Calculated properties

At the r²SCAN level, In6Au4Rb [P-6m2, hexagonal] shows a CIE L* of 87, an a* of 2, a CIELAB yellow-blue coordinate b* of 0.00 and a chroma (C*_ab) of 2.

According to r²SCAN, SnZnPdRh [I-4m2, tetragonal] has a spectral width of the hyperbolic regime of 0.00 eV and a mean interband ε″ (800–2500 nm) of 15.

According to r²SCAN, Au4Sr2Ba [Immm, orthorhombic] has an Im ε_inter at ħω = 0.5 eV of 34, an Im ε_inter at ħω = 0.75 eV of 22, an Im ε_inter at ħω = 1 eV of 14, an Im ε_inter at ħω = 1.25 eV of 16, an Im ε_inter at ħω = 1.5 eV of 16 and an Im ε_inter at ħω = 2 eV of 11.

At the r²SCAN+rVV10 level, NdNaFr2Br6 [Fm-3m, cubic] shows a splitting of the top two valence bands of 0.00 eV.

At the r²SCAN level, AlGaLa2 [Amm2, orthorhombic] shows a G-modulus of 15.6 GPa, an elastic modulus of 41.9 GPa, a ν of 0.35, a crystallographic density D_x of 5.39 g/cc, a bulk modulus under hydrostatic loading of 45.6 GPa and an elastic anisotropy index Aᵁ of 13.

At the r²SCAN level, Al12V [Im-3, cubic] shows an Im ε_inter at ħω = 3 eV of 22 and an Im ε_inter at ħω = 5 eV of 4.7.

At the r²SCAN level, Sn2InAu2 [P21/m, monoclinic] shows a bare Drude plasma energy of 6.03 eV, a minimum unscreened plasma energy over polarizations of 5.24 eV, a lowest plasmon energy ħω_pl of 11.73 eV, a localized surface plasmon resonance quality factor −ε_1/ε_2 at 633 nm of 0.94, a solar absorptivity of the opaque material of 20 % and a luminous transmittance of a 10 nm thick film of 15 %.

At the r²SCAN level, In5Zr4Mg [P4/mmm, tetragonal] shows a theoretical energy gap of 0.00 eV.

At the r²SCAN+rVV10 level, PdRu2La6Br3 [C2/m, monoclinic] shows an absorption cross section per unit volume of a small sphere in water from 400 to 700 nm of 13 μm²/μm³ and an absorption cross section per unit volume of a small sphere in water from 700 to 1350 nm of 7.9 μm²/μm³.

At the r²SCAN level, BeCaNaSi2O6F [P212121, orthorhombic] shows a shortest Be–F distance of 1.59 Å, a shortest Be–O distance of 1.59 Å, a shortest Si–O distance of 1.59 Å, a shortest Na–O distance of 2.33 Å and a shortest Ca–O distance of 2.34 Å.

According to r²SCAN, Ga4Ag4Ba3 [Immm, orthorhombic] has a density of electronic states at ε_F of 0.65 per eV per atom.

According to r²SCAN, AcSbO2Se [Cmcm, orthorhombic] has an electron mass parallel to the c-axis of 0.34 m₀, an electron m* (∥ a) of 0.44 m₀ and an effective mass of electrons along the crystallographic b axis of 2.1 m₀.

According to r²SCAN, Eu2P3O10 [Cm, monoclinic] has a Eu 5d electron count per atom (filled states) of 0.9, an occupied Eu 5d band center relative to the Fermi level of -5.56 eV, a Eu 4f electron count per atom (filled states) of 6.5, an occupied Eu 4f band center relative to the Fermi level of -0.71 eV, a P 3p electron count per atom (filled states) of 1.0 and an occupied P 3p band center relative to the Fermi level of -7.28 eV.

According to r²SCAN+U, Fe4NiCuO8 [C2/m, monoclinic] has a 11 component of the elastic stiffness tensor in Voigt notation of 279 GPa, a 12 component of the elastic stiffness tensor in Voigt notation of 145 GPa, a 13 component of the elastic stiffness tensor in Voigt notation of 144 GPa, a 22 component of the elastic stiffness tensor in Voigt notation of 324 GPa, a 23 component of the elastic stiffness tensor in Voigt notation of 130 GPa and a 33 component of the elastic stiffness tensor in Voigt notation of 307 GPa.

At the r²SCAN level, AlZnIrCa [C2/m, monoclinic] shows a real relative permittivity (n² − k²) at 633 nm of -3.1 and an imaginary part of the dielectric function at 633 nm of 15.

At the r²SCAN level, RhLaF6 [R-3, rhombohedral] shows a hole eff. mass (ab plane) of 30 m₀ and a c-axis hole mass m_h,c of 14 m₀.

According to r²SCAN+rVV10 shifted to the HSE06 gap, PaAt4 [C2/m, monoclinic] has a theoretical E_onset − E_g of 0.08 eV, a direct absorption onset at α = 10 μm⁻¹ of 3.66 eV, a direct absorption coefficient at 589 nm of 0.00 per μm and a η_max of an ideal 0.5 μm thick solar cell (direct transitions only) of 6.4 %.

At the r²SCAN+rVV10 level, CsFeS2 [Immm] shows a shortest Fe–S distance of 2.22 Å and a shortest Cs–S distance of 3.44 Å.

According to r²SCAN, AuPd6W [P4/mmm, tetragonal] has an Im ε_inter at ħω = 0.5 eV of 59, an Im ε_inter at ħω = 0.75 eV of 49, an Im ε_inter at ħω = 1 eV of 50, an Im ε_inter at ħω = 1.25 eV of 51, an Im ε_inter at ħω = 1.5 eV of 62 and an Im ε_inter at ħω = 2 eV of 38.

According to r²SCAN+rVV10, Mg3K2GeAs4 [C222, orthorhombic] has an occupied As 4s band centre relative to the VBM of -9.98 eV, an As 4p electron count per atom (filled states) of 4.4 and an occupied As 4p band centre relative to the VBM of -1.91 eV.

According to r²SCAN+rVV10, C20H30MnN16O4S2 [P-1] has a ⟨V_Bader⟩(Mn) of 10.2 Å3, a ⟨V_Bader⟩(C) of 8.9 Å3, a ⟨V_Bader⟩(O) of 17.2 Å3, a ⟨V_Bader⟩(N) of 13.3 Å3, a ⟨V_Bader⟩(H) of 6.2 Å3 and a ⟨V_Bader⟩(S) of 32.8 Å3.

According to r²SCAN, Al3AuPd2Hf3 [P-62m, hexagonal] has a CIE L* of 78, an a* of 5, a CIELAB yellow-blue coordinate b* of -4 and a chroma (C*_ab) of 6.

At the r²SCAN+rVV10 level, C12H10Dy2O16 [P-1, triclinic] shows a shortest H–O distance of 0.97 Å, a shortest H–C distance of 1.09 Å, a shortest C–O distance of 1.24 Å, a C–C nearest-neighbor distance of 1.39 Å and a shortest Dy–O distance of 2.29 Å.

At the r²SCAN level, Al3Ga8Zn2 [Cmmm, orthorhombic] shows a CIE L* of 94, an a* of 0.00, a CIELAB yellow-blue coordinate b* of 1 and a chroma (C*_ab) of 1.